DFT results

formula, system, theory, remark, result
neutral Co atom interacting with a neutral Tl atom in vacuum, "pair potential normalized to the Coulomb repulsion of the bare nuclei, lowest electronic state obtained", scalar-relativistic r2SCAN, not checked against measurements, screening function χ at an internuclear separation of 0.8 Å 0.0119; screening function χ at an internuclear separation of 0.9 Å 0.00823
gas-phase reaction Al(CH3O)Cl2 → Al(HCHO)Cl + HCl, -, PBE0-D3(BJ), not checked against measurements, "reaction enthalpy ΔrH at T = 298 K 376.1 kJ mol⁻¹; reaction entropy change, ΔSr, at 298 K and 1 bar 125 J/(mol K)"